Simulation summary

We ran transition-state theory on HSE06-D3(BJ)//r²SCAN+rVV10 with a ωB97M-V cluster correction on the etch step (*Si)(*SiH)2SiH + H2(g) → (*SiH)2SiH2 + *SiH (H2 breaking the Si-Si back bond) on Si(110) surface with each topmost Si atom bonded to one H atom (simulation cell of 1.25 nm²) (remark: r2SCAN+rVV10 missed its lab check on barriers) and found that its log10 of the forward rate per vacant site (s⁻¹) from the gas at a reactant partial pressure of 1 Torr and 25 °C is -44.0, its log10 of the forward rate per vacant site (s⁻¹) from the gas at a reactant partial pressure of 1 Torr and 250 °C is -23.1 and its log10 of the forward rate per vacant site (s⁻¹) from the gas at a reactant partial pressure of 1 Torr and 600 °C is -12.0. When the etch step (*O)2(*S)SiF + HF(g) → (*O)(*S)SiF2 + *OH (HF breaking the Si-O back bond; S in place of one of the site's O neighbours) on α-cristobalite SiO2(101) with 4.9 single silanols per nm² (1.63 nm² cell) is calculated with transition-state theory on rev-vdW-DF2//r²SCAN+rVV10 (remark: r2SCAN+rVV10 missed its lab check on barriers), the base-10 logarithm of the forward rate per unoccupied site in s⁻¹, from the gas at 1 Torr, 250 °C is -6.4, the base-10 logarithm of the forward rate per unoccupied site in s⁻¹, from the gas at 1 Torr, 600 °C is -2.8, the log10 of the rate constant (s⁻¹) from the adsorbed state at 25 °C is -13.1, the log10 of the rate constant (s⁻¹) from the adsorbed state at 250 °C is -2.1 and the log10 of the rate constant (s⁻¹) from the adsorbed state at 600 °C is 3.8.